First-principles data

crystal	method	remark	result
a single Al adatom on Al(111) with Cu in a quarter of its top layer	transition-state theory on r2SCAN+rVV10	not checked against measurements; the added element's arrangement is assumed; the prefactor is assumed, and may be tenfold off	exchange rate per path with a surface atom at 25 °C 640000 s⁻¹; exchange rate per path with a surface atom at 100 °C 1.7e+07 s⁻¹; exchange rate per path with a surface atom at 250 °C 6.8e+08 s⁻¹; exchange rate per path with a surface atom at 400 °C 5.3e+09 s⁻¹
Pd adatom on Ir(100)	transition-state theory on PBEsol with r2SCAN+rVV10's prefactor	the same calculation in r2SCAN+rVV10 missed its lab check on barriers; the prefactor is assumed, and may be tenfold off	exchange rate per path with a surface atom at 25 °C 6.9e-15 s⁻¹; exchange rate per path with a surface atom at 100 °C 1.5e-09 s⁻¹; exchange rate per path with a surface atom at 250 °C 0.0019 s⁻¹; exchange rate per path with a surface atom at 400 °C 4.6 s⁻¹
Pt/Cu(110) (single adatom, 1.5% biaxial compression)	transition-state theory on r2SCAN+rVV10	not checked against measurements; the prefactor is assumed, and may be tenfold off	exchange rate per path with a surface atom at 25 °C 1.3e+08 s⁻¹; exchange rate per path with a surface atom at 100 °C 9e+08 s⁻¹; exchange rate per path with a surface atom at 250 °C 8e+09 s⁻¹; exchange rate per path with a surface atom at 400 °C 2.7e+10 s⁻¹
Ta/Au(111) (single adatom, 3% biaxial compression)	transition-state theory on r2SCAN+rVV10	not checked against measurements; the adatom is only metastable, as it can enter the surface; the adatom is metastable, as it's lower once it enters or rearranges the surface; functionals disagree on its spin; the prefactor is assumed, and may be tenfold off	exchange rate per path with a surface atom at 25 °C 1.6e+11 s⁻¹
a single Al adatom on Pt(100)	transition-state theory on r2SCAN+rVV10	this method missed its lab check on barriers; the prefactor is assumed, and may be tenfold off	exchange rate per path with a surface atom at 25 °C 3000 s⁻¹; exchange rate per path with a surface atom at 100 °C 240000 s⁻¹; exchange rate per path with a surface atom at 250 °C 3.5e+07 s⁻¹; exchange rate per path with a surface atom at 400 °C 5.5e+08 s⁻¹
Al adatom on Pd(100)	transition-state theory on r2SCAN+rVV10 with PBEsol's prefactor	this method missed its lab check on barriers; the slab's magnetism may be an artefact; the prefactor is assumed, and may be tenfold off	exchange rate per path with a surface atom at 25 °C 580 s⁻¹; exchange rate per path with a surface atom at 100 °C 64000 s⁻¹; exchange rate per path with a surface atom at 250 °C 1.3e+07 s⁻¹; exchange rate per path with a surface atom at 400 °C 2.6e+08 s⁻¹
lone Co adatom on two epitaxial Ag monolayers strained to the in-plane lattice of the underlying Mo(110)	transition-state theory on r2SCAN+rVV10	not checked against measurements; a lower site may have been missed; a lower route may have been missed; the added element's arrangement is assumed; the prefactor is assumed, and may be tenfold off	exchange rate per path with a surface atom at 25 °C 0.44 s⁻¹; exchange rate per path with a surface atom at 100 °C 170 s⁻¹; exchange rate per path with a surface atom at 250 °C 150000 s⁻¹; exchange rate per path with a surface atom at 400 °C 6.6e+06 s⁻¹
Co adatom on Nb(100)	transition-state theory on RPBE with r2SCAN+rVV10's prefactor	the same calculation in r2SCAN+rVV10 missed its lab check on barriers; the prefactor is assumed, and may be tenfold off	exchange rate per path with a surface atom at 25 °C 1.1e-11 s⁻¹; exchange rate per path with a surface atom at 100 °C 5.8e-07 s⁻¹; exchange rate per path with a surface atom at 250 °C 0.14 s⁻¹; exchange rate per path with a surface atom at 400 °C 130 s⁻¹